DFT results

We ran r²SCAN on MoCuNi2 [I-4m2] and found that its crystallographic density D$_x$ is 9.652 g/cm^3, its average nearest-neighbor distance is 2.530 Å, its cell parameter a is 3.578 Å, its lattice parameter c is 7.441 Å and its average nearest-neighbor distance at the 12-coordinate Cu site is 2.564 Å.